Simulation summary

We ran AM05 on tetragonal BeCd3S4 (I-42m) (uniaxial strain ε = +2% along [110]) and found that its electron band mass is 0.18 m0.
When rhombohedral InSbS2 (R3m) (+1.5% isotropic strain within the (0001) plane) is calculated with r²SCAN+rVV10 (remark: doubtful), the electron band mass is 0.51 m0.
We ran HSE06 on monoclinic ThZrTiO6 (Cm) (+1.6% [100] uniaxial strain, lateral dimensions fixed) (remark: doubtful) and found that its electron band mass is 3.20 m0.
We ran PBEsol on KLaZrSnO6 (I-4) and found that its electron band mass is 0.72 m0.
We ran r2SCAN on triclinic BaSrCuAsO (P-1) and found that its electron band mass is 0.75 m0.
When a sheet of Ge2SeTe is calculated with r2SCAN (remark: doubtful), the electron band mass is 0.32 m0.
When tetragonal CSe2 (P4_2/mnm) is calculated with GLLB-SC, the electron band mass is 1.13 m0.
When monoclinic BaTiS4 (C2/c) (-1% isotropic strain within the (100) plane) is calculated with r2SCAN (remark: doubtful), the electron band mass is 2.49 m0.